Calculated properties

[PBEsol] monoclinic ordered Sc0.8Al0.2N (C2/m, monoclinic): lowest optical phonon at the zone centre (negative if imaginary) = 205.2 cm⁻¹